pyrochlore gadolinium ruthenate, neutral O vacancy (V(O)), 48f position, fractional coordinates 0.42, 0.12, 0.12, oxygen-rich environment; r²SCAN; formation energy E_f 4.13 eV